Calculated properties

With RPBE//r2SCAN+rVV10, we obtain for the reaction O-H* + AlMe3 → O-AlMe2* + CH4 (first ligand exchange) on α-cristobalite SiO2(101) with 2.4 OSiMe3 and 2.4 OH per nm² (1.63 nm² cell) (remark: r2SCAN+rVV10 missed its lab check on barriers; includes a rearrangement after desorption) an effective barrier with desorption included (largest climb from any state to a later one along the reaction path) of 1.40 eV.